LaScGa2 (P4/mmm), neutral La-on-Ga antisite, 32-atom cell, from the pure elements by PBEsol → defect formation energy 1.76 eV
Au3Cu, (0001) film, about 12 Å thick ({0001} on the underlying hexagonal axes), with Pd for the outermost Au by vdW-DF3-opt2 → work function 5.39 eV
AlHPRb (P63mc) by PBEsol → mean electron mass 0.43 m_e
Ge2Si (P21) by r2SCAN → lattice constant a 5.841 Å, lattice constant b 7.009 Å, lattice constant c 5.853 Å
Nb3Se2 (I4/mmm), 2D slab, 2L by LDA → cleavage energy 0.22 J/m2
(100)-oriented Al3Pt surface (Pnma), film thickness 13.7 Å by mBEEF (remark: doubtful: it includes the strain energy of another functional's geometry) → surface energy 1.69 J/m2
HgSe (Pnma), neutral Se-on-Hg antisite, 32-atom cell, Hg-rich by HSE06+D3(BJ) (remark: doubtful: it includes the strain energy of another functional's geometry) → defect formation energy 1.66 eV
BiPd2Te3 (P-3m1), I(Te), substitution level 1/18 by PBEsol → density of states within about 0.4 eV of the Fermi level 0.490 states/eV per atom
BaO8V3 (P21/m), F(O) (site 3 of 6), substitution level 1/32 by PBEsol (remark: doubtful) → substitution energy 0.58 eV
NbMoCo8Al2 (P3m1), neutral Al vacancy (next to 3 Al, 12 Co and 1 Nb), 36-atom cell, from the pure elements by PBEsol → defect formation energy 2.80 eV
(001)-oriented CoPt surface (P4/nmm), film thickness 21.7 Å by MACE-MPA-0 (machine-learned potential) → surface energy 1.47 J/m2
(100)-oriented BiPd7Te2 surface (I4/mmm), film thickness 4.3 Å by HSE06 (remark: doubtful: it includes the strain energy of another functional's geometry) → surface energy 0.74 J/m2